Simulation summary

* bare amorphous InGaZnO₄ substrate, F atom (bonded to Xe, and to In of the surface) of intact adsorbed XeF2, adsorbed at a surface density of 0.86 × 10¹⁴ per cm²: r2SCAN ΔSCF on r2SCAN+rVV10 geometries (remark: not checked against measurements; one small patch, and a learned potential made the glass; at best metastable, as a reacted form is lower) initial-state F 1s chemical shift referenced to Xe-bonded F in the free XeF₂ molecule 1.90 eV
* HfZrO₄ in Pc, monoclinic, complex of a nitrogen-on-oxygen substitution and a fluorine-on-oxygen substitution, polar orthorhombic phase, Hf and Zr in alternate (001) planes, charge -2, on the O site with 2 Zr at 2.04 to 2.16 Å and 1 Hf at 2.13 Å and the O site with 2 Hf at 2.12 to 2.24 Å and 2 Zr at 2.15 to 2.26 Å, atom: F with 2 Zr at 2.23 to 2.28 Å, 1 Hf at 2.24 Å, 6 O at 2.49 to 2.83 Å and 1 N at 2.83 Å, part of the defect: r2SCAN ΔSCF (remark: such values missed their lab check, which had only other elements) F 1s BE shift due to initial-state effects, relative to the F-on-O defect at q = +1 -0.53 eV